First-principles data

[r²SCAN+rVV10] Cd4SSeTe2 in P2/m: calculated band-gap energy = 0.00 eV
[PET-OMat-S (machine-learned potential)] Ga5PSb4 in R3m: heat of formation = -0.15 eV/atom
[PBEsol] InGaPSb in P3m1, at 6 GPa (remark: without LO-TO splitting): highest phonon wavenumber at q = 0 (without LO–TO splitting) = 366 1/cm
[r2SCAN] TaSbO5 in P1, ordered, space group P1, 67% unlike pairs (remark: doubtful): hole effective mass m_h* harmonically averaged over directions = 2.139 m_e
[PBE] Ba2FeVO6 in Pmm2, -4.5% biaxial strain in (100), no Poisson relaxation: net magnetic moment μ = 0.33 Bohr magnetons per atom
[WC] AuGa2 in Fm-3m: density of states within about 0.2 eV of the Fermi energy = 0.311 states/eV per atom, average Fermi velocity = 11.25 10⁵ m/s
[PET-OMat-S (machine-learned potential)] GdPt5 in P6/mmm: isotropic shear modulus μ (Hill approximation) = 76.93 GPa, Young's modulus (Voigt–Reuss–Hill average) = 202.0 GPa, elastic constant C11 = 265.2 GPa, elastic constant C12 = 130.5 GPa, elastic constant C13 = 120.4 GPa, elastic constant C33 = 354.0 GPa
[GFN1-xTB (tight binding)] Mo3ReS8 in Pmm2, -4.5% biaxial strain in (010), no Poisson relaxation (remark: doubtful: it relaxed to a cell whose proportions differ from the given one's by over 8%): density of states within about 0.4 eV of the Fermi energy = 0.246 states/eV per atom, elastic strain energy = 43.41 meV/atom, ⟨σ_∥⟩ (tension positive) = -9.111 GPa